PBEsol run on orthorhombic ordered Si0.5Sn0.5 (Pmma, orthorhombic), ε_biax = +1.2% in the (001) plane finished: volume per atom = 26.9 Å³/atom
PET-MAD-S 1.6 (machine-learned potential) run on orthorhombic LaPt2Ag2 (Fmmm, orthorhombic) finished: maximum zone-centre vibrational frequency of the computational cell = 184.8 cm^-1
HSE06 run on beta-HfMo2O8 (C2/c), -3% uniaxial strain along [100] (remark: without LO-TO splitting) finished: maximum zone-center phonon frequency (no LO-TO splitting) = 1080 cm^-1
PBEsol run on tetragonal Hf5GaN4 (I4/m, tetragonal), at a pressure of 6 GPa finished: volume per atom = 12.5 Å³/atom
PBEsol run on monoclinic ordered Sn0.5Ge0.5Se2 (C2, monoclinic) (remark: without LO-TO splitting) finished: maximum zone-center phonon frequency (no LO-TO splitting) = 278 cm^-1
HSE06 run on tetragonal Sc2CoIn (P4/mmm, tetragonal) finished: DOS within ~0.2 eV of EF = 0.368 states/eV per atom, DOS spin polarization near EF = -6.91 %, largest atomic spin magnetic moment = 1.821 μ_B
SevenNet-0 (machine-learned potential) run on Nb2Sn (Cmmm), on the lattice of Hf2Sn finished: lowest zone-centre optic mode frequency (negative when imaginary) = 39.10 cm^-1
PBEsol run on tetragonal Ni3Pb (I4/mmm, tetragonal) finished: calculated VBM–CBM gap = 0.00 eV